First-principles data

| compound | space group | functional | remark | formation enthalpy [eV atom⁻¹] |
|---|---|---|---|---|
| AuSbS3 | Cmc2_1 | rVV10 | - | -0.2 |
| ZrTi5W2Zn4 | I4/mmm | r2SCAN+D3(BJ) | - | -0.2 |
| CoNi2Mn | R-3m | r2SCAN | - | 0.0 |
| Ca2HfZrSb2P2 | P2/m | PET-MAD-S 1.6 (machine-learned potential) | - | -1.1 |
| RhNiCuSn | F-43m | HSE06 | - | -0.3 |
| CdMg2STe2 | C222 | PBEsol | - | -0.7 |
| Pb2SnSeS2 | C2/c | r2SCAN | - | -0.6 |
| Al5As4Sb | R3m | r2SCAN | - | -0.5 |
| HgPb2Sn3Te6 | C2/m | HSE06 | doubtful: it includes the strain energy of another functional's geometry | -0.3 |
| BaIn2PbCl6 | R3 | PBEsol | - | -1.4 |
| strontium thioindate | I422 | r2SCAN+D3(BJ)-ATM | - | -1.3 |
| In3Al2P3As2 | R3m | PBEsol | - | -0.3 |
| Cd2HgMgSSe3 | Pm | PET-OMat-S (machine-learned potential) | - | -0.7 |
| Hf4PtPd | P4/mmm | TM | - | -0.6 |
| MgSiSe3 | R-3 | BLYP | - | -0.5 |
| TiSi5Mo2Ru4 | I4/mmm | LDA | - | -0.6 |
| Lu2Sc4Bi3Te3 | C2/m | HSE06 | - | -1.1 |
| V5Ga | Cmmm | r2SCAN+D3(BJ)-ATM | - | -0.2 |
| BeMg3SeTe3 | P3m1 | r2SCAN | - | -0.9 |
| K2CdO2 | I4/mmm | mBEEF | - | -1.3 |
| Mg2Y2CuAu3 | I4mm | PBEsol | - | -0.6 |
| Ge4STe3 | R-3m | LDA | - | -0.1 |
| Tl3Cd2Cl7 | I4/mmm | vdW-DF2 | - | -1.3 |
| Pb3Si3Ge2 | Pmm2 | WC | doubtful: it includes the strain energy of another functional's geometry | 0.3 |